Simulation summary

## W4SnS10 in Cm, sheet, 1 layer
r2SCAN+rVV10 results
electron affinity: 5.56 eV

## tetragonal La2Ni2Ga (100) in P4/mbm, no. 127, film thickness 7.2 Å
DFT-LDA results
remark: doubtful: it includes the strain energy of another functional's geometry
surface energy: 1.36 J/m²

## hexagonal Mg3Y3PtSi2 in P-62m, no. 189, Y_Mg^{×}, cell size N_atoms = 27
OFR2 results
density of states within about 0.4 eV of the Fermi level: 0.377 states/eV per atom

## monoclinic YLu3Zn4P4O4 in Pm, no. 6
GGA-PBEsol results
volume: 15.6 Å³ per atom

## orthorhombic YSc2PtGa3Ge2 (010) in Amm2, no. 38, film thickness 5.9 Å
HSE06 hybrid DFT results
density of states within about 0.2 eV of the Fermi level: 0.266 states/eV per atom

## monoclinic Y4SnTe4 (010) in C2/m, no. 12, film thickness 6.4 Å
SCAN+rVV10 results
work function: 3.95 eV

## tetragonal CoPtNi2Al4 in P4mm, no. 99
r2SCAN meta-GGA results
volume: 12.3 Å³ per atom

## triclinic ordered Zn0.4Cd0.6Se0.1S0.1Te0.8 in P1, no. 1
mBEEF results
remark: doubtful: it includes the strain energy of another functional's geometry
energy of mixing from Zn2Cd3SeTe4 and Zn2Cd3STe4 in the Cm structure: 0.170 meV/atom

## CuNiIrS4 in Imma, Nb substituting for Ir, 1 in 4
PET-MAD-S 1.6 (machine-learned potential) results
substitution energy: -1.75 eV

## InGa4AlN6 in R3, neutral In-on-Ga antisite (site 1 of 2), 24-atom cell
HSEsol results
computed widest gap near the Fermi level: 2.827 eV
computed gap between filled and empty levels: 2.827 eV

## LaPtAs in P63/mmc, Ag substituting for Pt, 1 in 8
r2SCAN+D3(BJ) results
density of states within about 0.4 eV of the Fermi level: 0.438 states/eV per atom

## monoclinic MgPb4S4Se (100) in C2/m, no. 12, film thickness 11.8 Å
r2SCAN meta-GGA results
electron affinity: 3.03 eV

## tetragonal Co2Cu2Al in I4/mmm, no. 139
BEEF-vdW results
density of states within about 0.2 eV of the Fermi level: 0.940 states/eV per atom
spin polarisation near the Fermi level: -57.09 %
largest spin moment on one atom: 0.650 μB

## orthorhombic RuSn4 (110) in Ccce, no. 68, film thickness 8.2 Å
GGA-PBEsol results
surface energy: 0.89 J/m²

## Ta4Mo in I4/m, (100) surface, 18.2 Å film
BLYP results
remark: doubtful: it includes the strain energy of another functional's geometry
surface energy: 2.12 J/m²

## A15 V3Al, Sn_Al, 1 out of 8
rMS-RPBEl results
density of states within about 0.4 eV of the Fermi level: 1.399 states/eV per atom

## cubic PdCu7 in Fm-3m, no. 225, Ni_Pd, 1 out of 4
DFT-LDA results
remark: doubtful: it includes the strain energy of another functional's geometry
substitution energy: 0.28 eV

## monoclinic ordered Al0.625Ga0.375As0.75Sb0.25 in Cm, no. 8
GGA-PBEsol results
energy of formation: -0.28 eV per atom

## tetragonal NiCu2Al3 in P4/mmm, no. 123
r2SCAN+rVV10 results
density of states within about 0.2 eV of the Fermi level: 0.206 states/eV per atom

## tetragonal Mo6PtAl in P-4m2, no. 115, V_Pt^{×}, cell size N_atoms = 32
r2SCAN meta-GGA results
mean outward shift of the defect site's first shell of neighbours: -0.070 Å
largest shift of a host atom: 0.084 Å

## tetragonal V4PdS8 in I-4m2, no. 119, O_i^{×}, cell size N_atoms = 26
PBEsol+DMFT results
largest lasting moment of a d shell in the paramagnet: 0.888 μB
largest instantaneous moment of a d shell: 2.007 μB

## tetragonal Ti2TaNi2Al5 in P4/mbm, no. 127
PET-OMat-S (machine-learned potential) results
lowest optical phonon at the zone centre (negative if imaginary): 65.24 cm⁻¹

## hexagonal CrSi2, Te_Cr, 16.7% Te doping
AM05 results
computed gap between filled and empty levels: 0.000 eV

## rhombohedral YNi2CuGa4 (11-20) in R-3m, no. 166, film thickness 4.1 Å
HSEsol results
density of states within about 0.2 eV of the Fermi level: 0.458 states/eV per atom

## YZnIn2 in P4/mmm, neutral Y-on-In antisite, 32-atom cell, from the pure elements
HSE06 hybrid DFT results
remark: doubtful: it includes the strain energy of another functional's geometry
defect formation energy: 0.84 eV

## CrMnSe4 in P2/m, sheet, 1 layer
optPBE-vdW results
cleavage energy: 0.40 J/m²

## kieserite-type H2NiSeO5
GGA-PBEsol results
onset of strong absorption (10 per μm): 3.071 eV
reflectance at 589 nm: 11.96 %
refractive index at 589 nm: 2.015
extinction coefficient at 589 nm: 0.255
refractive index at 193 nm: 1.714
extinction coefficient at 193 nm: 0.721

## monoclinic HfZr2TaSe8 in P2/m, no. 10, V_Zr^{×} (site 2 of 2), cell size N_atoms = 24
r2SCAN+rVV10 results
remark: doubtful: the cell, or its vacuum, may be too small for this result
density of states within about 0.4 eV of the Fermi level: 0.338 states/eV per atom

## monoclinic ordered La2Br2.5Cl0.5 (010) in C2/m, no. 12, film thickness 4.0 Å
r2SCAN meta-GGA results
electron affinity: 2.06 eV

## rhombohedral NaLaSe2 (10-10) in R-3m, no. 166, film thickness 12.5 Å
TASK results
electron affinity: 1.75 eV

## monoclinic Sc2Ge3Te6 in Cm, no. 8, Se_Te (site 3 of 6), 1 out of 18
HSE06 hybrid DFT results
density of states within about 0.4 eV of the Fermi level: 0.149 states/eV per atom

## tetragonal Ba2Au in I4/mmm, no. 139, V_Au^{×}, supercell of 27 atoms, under barium-rich conditions
PET-OMat-S (machine-learned potential) results
defect formation energy: 0.11 eV